DFT results

- methylated amorphous SiO2 (a model of SiOCH), with 2.8 Si-CH3 and 1.4 OH per nm², reaction O-H* + Ru(tmm)(CO)3 → O-Ru(CO)3(tmm·H)* (Ru(tmm)(CO)3 = tricarbonyl(trimethylenemethane)ruthenium) at a full inhibitor layer of bis(dimethylamino)dimethylsilane (bound by SiMe2(NMe2)2 + H* → SiC4H12N* + C2H7N; 0.7 per nm²), 1.45 nm² cell: r2SCAN+rVV10 (remark: one patch of a glass that a learned potential made; the slab may have a lower form) r‡(H–C) for the reacting atoms 1.50 angstrom, r‡(Ru–O) for the reacting atoms 2.28 angstrom, r‡(O–H) for the reacting atoms 1.14 angstrom, r‡(Ru–C) for the reacting atoms 3.33 angstrom